1. N-doped Σ5 (310)[001] symmetric tilt grain boundary of bcc W, one solute atom per 0.79 nm²: RPBE (remark: the same calculation in r2SCAN missed its lab check) lowest segregation energy, referenced to an interstitial site in bulk W (negative values favour segregation) -2.27 eV